First-principles data

HSE06 gives Li on Ca's site in Ca6HfO8 (Fm-3m) (remark: further charges may be stable) a (1+/0) donor level above the valence band of 0.52 eV, a (1+/0) donor level below the conduction band of 5.32 eV, a (0/1−) acceptor level above the valence band of 0.71 eV and a (0/1−) acceptor level below the conduction band of 5.13 eV.
r2SCAN+rVV10 with HSE06 band edges predicts that bromine substituting for selenium in AuAlSe2 (Ibam) (at the allowed chemical potentials that minimize its formation energy) has a defect formation energy ΔHD,q (q = +1, EF = EV) of 1.49 eV, a defect formation energy ΔHD,q (q = -1, EF = EV) of 3.05 eV, a defect formation energy ΔHD,q (q = -2, EF = EV) of 5.17 eV and a defect formation energy ΔHD,q (q = -3, EF = EV) of 7.28 eV.
RPA+ on HSE06's orbitals gives manganese hopping between interstitial positions in diamond-cubic carbon (neutral, unpaired electrons: 1) (remark: If the spin changes on the way, to 3 unpaired electrons, the barrier in r2SCAN could be as low as 1.38 eV; If the spin changes on the way, to 3 unpaired electrons, the barrier in HSE06 could be as low as 0.82 eV) a migration barrier in all three dimensions of 1.80 eV.
r2SCAN+U predicts that a random substitutional alloy of Mg0.5Co0.5F2 (P4_2/mnm) has an enthalpy of formation of -3.10 eV atom⁻¹.
r2SCAN with HSE06 band edges predicts that fluorine substituting for oxygen in La2YRhO6 (P2_1/c) (Wyck. 4e, frac. coords [0.15, 0.04, 0.26]) has a (1+/0) donor level above the valence band of 2.18 eV, a (1+/0) donor level below the conduction band of 1.45 eV, a (0/1−) acceptor level above the valence band of 2.96 eV and a (0/1−) acceptor level below the conduction band of 0.67 eV.
r2SCAN gives a (102)-oriented Cu[B(OH)4]Cl surface (P4/n) (top layer Cl (out of Cu2O2H2Cl2), then H (out of OH), O (out of BO), a half layer of H, a half layer of H, O, B (out of BO), O (out of OH), Cu2O2H2Cl (out of Cu2O2H2Cl2) and OH) a position of filled surface states above the valence band edge of 0.41 eV and an isotropic surface stress f (tensile positive) of 0.1 N/m.
r2SCAN with HSE06 band edges predicts that a nitrogen-on-zinc antisite defect in chalcopyrite zinc tin nitride (chemical potential limit: equilibrium with host decomposition phases) has a defect formation energy ΔHD,q (q = +3, EF = EV) of 4.41 eV, a defect formation energy ΔHD,q (q = +2, EF = EV) of 5.09 eV and a defect formation energy ΔHD,q (q = -1, EF = EV) of 7.66 eV.
r2SCAN gives a (112)-oriented La2Pd4InSn3 surface (P-4m2) (top layer PdSn, then La2Pd2InSn) a perpendicular relaxation of the outermost palladium atoms away from the slab's central plane of -0.49 Å and a perpendicular relaxation of the outermost tin atoms away from the slab's central plane of 0.09 Å.
r2SCAN with HSE06 band edges gives magnesium substituting for terbium in Tb3ONSe2 (C2/m) (atomic position 4i: 0.19, 0, 0.68) (remark: further charges may be stable; 4f levels left out) a (0/1−) acceptor level above the valence band of 0.57 eV and a (0/1−) acceptor level below the conduction band of 2.36 eV.
r2SCAN with HSE06 band edges gives La vacancy in KNaLaNbO5 (P4/nmm) a ZPL (e⁻ capture at q = -2) of 3.04 eV, a relaxation energy E_rel (electron capture, initial charge -2) of 1.72 eV, a mean phonon energy of the q → q − 1 electron-capture transition with q = -2 of 51 meV, a HR factor S, lower limit (e⁻ capture, charge state -2) of 33.9, a classical energy barrier to non-radiative electron capture by the defect in charge state -2 of 0.25 eV and a luminescence peak if a centre of charge -2 captures an electron radiatively of 1.32 eV.
r2SCAN+U gives a (100)-oriented cobalt aluminate spinel surface (top layer a half layer of Co, then 2 O) a surface energy of 1.68 J/m².
DD-RSH-CAM predicts that chlorine substituting for oxygen in CaMg(AsO4)F (C2/c) (crystallographic site 8f, atomic coordinates (0.18, 0.44, 0.92)) has a (1+/1−) transition level above the valence band of 5.94 eV and a (1+/1−) transition level below the conduction band of 2.90 eV.